Calculated properties

We ran PBEsol on AgSbSSe (R3m) (remark: doubtful: it includes the strain energy of another functional's geometry) and found that its E_f is -0.04 eV/atom. When Pb2Si3C5 (P3m1) is calculated with PET-OMat-S (machine-learned potential), the E_f is 0.69 eV/atom. When AgO2 (Cmcm) is calculated with SevenNet-l3i5 (machine-learned potential) (remark: doubtful: it includes the strain energy of another functional's geometry), the E_f is 0.47 eV/atom. We ran PBEsol on ordered Y3In0.5Ga0.5C (Fm-3m) and found that its E_f is -0.55 eV/atom. When NbWHf2Ge8 (Pmmm) is calculated with AM05, the E_f is -0.28 eV/atom. When In4AlGaAs6 (C222) is calculated with PBE+rVV10L (remark: doubtful: it includes the strain energy of another functional's geometry), the E_f is -0.24 eV/atom. We ran LDA on HfVSe4 (P2/m) (remark: doubtful: it includes the strain energy of another functional's geometry) and found that its E_f is -0.96 eV/atom. When Sr3MnSi5O14 (P321) is calculated with PBE+U, the E_f is -3.24 eV/atom. We ran LDA on SnBi2Se4 (Cccm) (remark: doubtful: it includes the strain energy of another functional's geometry) and found that its E_f is -0.30 eV/atom. When HfMoN2 (P-3m1) is calculated with r²SCAN, the E_f is -1.06 eV/atom. We ran PET-OMat-S (machine-learned potential) on ScTiN2 (P4mm) and found that its E_f is -1.85 eV/atom. We ran PBEsol on CsMnP (P4/nmm) (spins ferromagnetic) and found that its E_f is -0.45 eV/atom. We ran RPBE on Sc2O2Te (I4/mmm) and found that its E_f is -2.59 eV/atom. When Zn4SnSeTe4 (P4mm) is calculated with PET-MAD-S 1.6 (machine-learned potential), the E_f is -0.06 eV/atom. When CuGaS2 (P3m1) is calculated with LDA, the E_f is -0.64 eV/atom. We ran PBE on Ge2BiSb3Te8 (C222) (remark: doubtful: it includes the strain energy of another functional's geometry) and found that its E_f is -0.01 eV/atom.